Computed values

| crystal | symmetry | functional | remark | result |
|---|---|---|---|---|
| junction between Ga0.375In0.625Sb and Al0.75In0.25Sb, strained to Al0.75In0.25Sb (001) | - | HSE06 with spin–orbit coupling | - | electron barrier from the first layer into the second 0.835 eV; hole barrier from the first layer into the second 0.406 eV; calculated first layer's gap 0.177 eV; calculated second layer's gap 1.42 eV |
| bilayer with WSSe on top of MoS2 | - | r2SCAN+rVV10 with HSE06 band edges | this method failed a lab check: barrier for holes | hole barrier from the lower sheet into the upper -0.980 eV |
| tetragonal Os5Ti2Zr2Sc | P4/mmm | r2SCAN | - | net moment 0.00 μB/atom |
| P-3m1 MgI2(0001) on Fm-3m RbBr(100) | - | r2SCAN+rVV10 | - | work of separation 0.181 J/m²; shortest distance across 3.92 Å; interface dipole 0.165 eV |